Simulation summary

According to DFT-LDA, MgAu2Ga in P63/mmc has a calculated E_gap of 0.00 eV.
According to GGA-PBEsol, a rhombohedral gallium(III) antimonide(112̄0) slab in No. 166 (8.7 Å thick layer) has a VBM depth below vacuum of 4.55 eV. Experimentally, GaSb (F-43m) has an ionisation energy of 4.76 eV.